Computed values

La3PtCu (space group C2/m), (010) surface, 8.1 Å film / HSEsol / DOS within ~0.2 eV of E_F 0.718 states/eV per atom
indium bismuth telluride InBi2Te4 (space group R-3m), 2D sheet, 1 ML / r²SCAN+D4 / DOS within ~0.2 eV of E_F 0.489 states/eV per atom